Calculated properties

Formula	Space group	Theory	Cell volume per atom [Å³/atom]
SnZnO2	P4mm, tetragonal	LDA	15.8